Computed values

m-hafnia, Nb_Hf, charge 0, spin 1/2, about C1 symmetry, nucleus: Hf with 7 O at 2.04 to 2.24 Å, 3.41 Å from the atom with the most spin
functional: PBEsol on HSE06 geometries
net spin within the atom's Voronoi cell: 0.010 electrons